Calculated properties

formula  symmetry  system  theory  result
monoclinic indium gallium zinc oxide  P2/m, no. 10  aluminum–zinc complex (Al$_{Ga}$–Zn$_{Ga}$), Ga and Zn ordered in rows, charge 0, spin 1/2, about Cs symmetry, nucleus: In with 6 O at 2.15 to 2.27 Å, 3.12 Å from the atom with the most spin  HSE06 hybrid DFT  ¹¹⁵In nuclear quadrupole coupling constant 198 MHz; asymmetry parameter η 0.54; site spin magnetisation (Voronoi-cell integration) -0.003 electrons; l = 0 projected spin population in the atom's PAW sphere -0.001 electrons; site-projected net spin of p character (PAW sphere) -0.002 electrons
cubic diindium trioxide  -  iron at the indium position, charge +2, spin 3/2, on the In site with 6 O at a mean 2.18 Å, about S6 symmetry, nucleus: In with 6 O at 2.17 to 2.23 Å, 5.07 Å from the atom with the most spin, mean of 6 alike  PBEsol on HSE06 geometries  ¹¹⁵In nuclear quadrupole coupling constant 153 MHz; site spin magnetisation (Voronoi-cell integration) 0.000 electrons